Simulation summary

## MgZn3Hg2Te6 [C2]
DFT-r2SCAN results
ΔEf: -0.51 eV atom⁻¹

## C12H12S4 [P21/c], at 8 GPa
SCAN results
direction-averaged hole mass mh (harmonic mean): 0.543 m₀

## 3R-copper indium oxide, -0.5% uniaxial strain along [1-100]
DFT-PBEsol results
energy relative to the unstrained structure: 0.182 meV/atom
uniaxial tensile stress (negative in compression): -0.636 GPa

## Ba3SrGe2O8 [Amm2], +4.5% shear strain between [100] and [010]
DFT-PBEsol results
electron effective mass m*: 0.42 m₀

## Ba2PbWO6 [C2/m]
WC results
remark: doubtful
direction-averaged hole mass mh (harmonic mean): 0.432 m₀

## Zr2VNiGe2 [P-4m2]
MS-PBEl results
net magnetic moment μ: 0.25 μB per atom

## Ir2Co3Ag [P3m1]
DFT-PBEsol results
net magnetic moment μ: 0.98 μB per atom

## MnCoNi14 [Amm2], -1.2% uniaxial strain along [010]
DFT-r2SCAN results
mean density of states in a window of roughly ±0.4 eV centred on EF: 1.040 states/eV per atom
spin polarization around the Fermi energy: -72.28 %
maximum local spin moment: 3.527 Bohr magnetons
energy relative to the unstrained structure: 1.404 meV/atom
uniaxial tensile stress (negative in compression): -3.639 GPa

## Sc5SeP4 [R-3m]
DFT-r2SCAN results
ΔEf: -1.79 eV atom⁻¹

## Pb2Cd2SeTe3 [I4/mmm]
DFT-PBEsol results
ΔEf: -0.31 eV atom⁻¹

## TiSiSe [P4/nmm]
DFT-r2SCAN results
remark: doubtful: it relaxed to a cell whose proportions differ from the given one's by over 8%
K0: 57 GPa

## ZrTiS3Se [Cm]
DFT (LDA) results
mean density of states in a window of roughly ±0.4 eV centred on EF: 0.228 states/eV per atom